Simulation summary

gas-phase reaction NiI2 → NiI + I
functional: RPBE//PBE0-D3(BJ)
remark: not checked against measurements; spin-orbit coupling is treated only roughly
reaction enthalpy at 298 K: 243.6 kJ/mol

the gas-phase reaction cyclo[C(C(CH3)2)CHCHC(CH2)CHCH] → cyclo[C(C(CH2)(CH3))CHCHC(CH2)CHCH] + H
functional: PBE0-D3(BJ)
reaction enthalpy at 298 K: 270.3 kJ/mol
reaction entropy at 298 K and 1 bar: 117 J/(mol K)

gas-phase reaction SiHMe(OEt)2 + H2O → SiH(OH)(OEt)2 + CH4
functional: CCSD(T)//PBE0-D3(BJ)
reaction enthalpy at 298 K: -113.7 kJ/mol

gas-phase oxidative addition Pt(acac)2 + H2 → PtH2(acac)2, acac: acetylacetonate
functional: ωB97M-V//ωB97X-D3(BJ)
remark: this method missed its lab check on transition metals' reaction enthalpies
reaction enthalpy at 298 K: 9.4 kJ/mol
Gibbs energy of reaction at 100 °C and 1 bar: 47.0 kJ/mol
Gibbs energy of reaction at 200 °C and 1 bar: 57.8 kJ/mol
Gibbs energy of reaction at 300 °C and 1 bar: 68.9 kJ/mol
Gibbs energy of reaction at 400 °C and 1 bar: 80.1 kJ/mol

gas-phase reaction WOI3 → WI3 + O
functional: ωB97M-V//PBE0-D3(BJ)
remark: not checked against measurements
reaction enthalpy at 298 K: 660.7 kJ/mol

bimolecular oxidative-addition reaction between RhCl(PF3)(g) and SiH2Cl2(g) producing Rh(SiH2Cl)Cl2(PF3)(g)
functional: r2SCAN-D4//ωB97X-D3(BJ)
remark: the same calculation in ωB97M-V missed its lab check on transition metals' reaction enthalpies
reaction enthalpy at 298 K: -139.7 kJ/mol

oxidative addition Ru(tmm)(CO)2(g) + CH4(g) → RuH(CH3)(tmm)(CO)2(g), tmm: trimethylenemethane
functional: ωB97M-V//ωB97X-D3(BJ)
remark: this method missed its lab check on transition metals' reaction enthalpies; a species has a lower, rearranged form
reaction enthalpy at 298 K: 190.9 kJ/mol
Gibbs energy of reaction at 100 °C and 1 bar: 238.6 kJ/mol
Gibbs energy of reaction at 200 °C and 1 bar: 251.4 kJ/mol
Gibbs energy of reaction at 300 °C and 1 bar: 263.9 kJ/mol
Gibbs energy of reaction at 400 °C and 1 bar: 276.1 kJ/mol

gas-phase reaction Al(Me-amd)Cl2 → Al(CH3)Cl2 + CH3NCNCH3, Me-amd: N,N'-dimethylacetamidinate
functional: rev-vdW-DF2//PBE0-D3(BJ)
remark: not checked against measurements
reaction enthalpy at 298 K: 260.1 kJ/mol